Within GGA-PBE, hexagonal CdMg5 [P-62m] (remark: doubtful: it includes the strain energy of another functional's geometry) is found to have an energy of mixing from Cd and Mg in the P63/mmc structure of -44.65 meV/atom.